Computed values

MS-PBEl run on Sc2PtPd [Fm-3m, No. 225], (110) facet, 11.5 Å film finished: work function Φ = 3.49 eV
OFR2 run on PtSeTe [P3m1, No. 156] finished: DOS near EF (about ±0.4 eV) = 0.363 states/eV per atom